Computed values

PBE predicts that In2GaN2As [P3m1] (-2% uniaxial strain along [0001]) has an energy relative to the unstrained cell of 3.256 meV/atom and a uniaxial stress, positive in tension of -2.724 GPa.

PET-OMat-S (machine-learned potential) gives NiAs-type CrTe [P63/mmc] (+2% biaxial strain in the (0001) plane, other dimensions held) (remark: not the ground state) an energy relative to the unstrained cell of 6.512 meV/atom and a mean in-plane stress, positive in tension of 2.112 GPa.